{"formula": "Cs2AlBS4", "sg": "Fddd", "xc": "HSE06", "calculated direct band gap [eV]": 4.39, "calculated band gap including spin-orbit coupling [eV]": 4.23}
{"formula": "cubic RhIrCuGe", "sg": "F-43m", "xc": "r2SCAN", "plasma frequency ωp [eV]": 5.76, "root mean square (RMS) electron velocity on the Fermi surface [×10⁵ m/s]": 7.33, "λ × ρ0 [×10⁻¹⁶ Ω m²]": 11.6}
{"formula": "monoclinic KAuZrS3", "sg": "P21/m", "xc": "HSE06", "calculated band-gap energy [eV]": 0.50}
{"formula": "tetragonal YGeSe", "sg": "I4/mmm", "xc": "r2SCAN", "mean Bader effective charge QB of Y [e]": 1.85, "mean Bader effective charge QB of Ge [e]": -0.55, "mean Bader effective charge QB of Se [e]": -1.30}
{"formula": "ScAl2B28", "sg": "P1", "xc": "r2SCAN", "elastic constant C45 [GPa]": 9.1, "elastic constant C46 [GPa]": -0.1, "elastic constant C56 [GPa]": 20.4}
{"formula": "monoclinic C7H13N3O5", "sg": "P21", "xc": "r2SCAN+rVV10", "hole effective mass at 12 degrees from the direction perpendicular to the ab plane [m0]": 8.9, "mh* along b [m0]": 12, "hole mass 12° off the a-axis [m0]": 41}
{"formula": "monoclinic NaSmCoWO6", "sg": "P21", "xc": "r2SCAN+U", "highest spin magnetic moment μ_spin in any atom-centred sphere with 4f moments left out [μ_B]": 2.61, "energy difference E_non-AM − EAM between the most stable non-altermagnetic and altermagnetic orders [meV per magnetic atom]": -3.1}
{"formula": "hexagonal Sc2Ru12Si7", "sg": "P-6", "xc": "r2SCAN", "mean imaginary part of the interband dielectric function from 800 to 2500 nm": 50}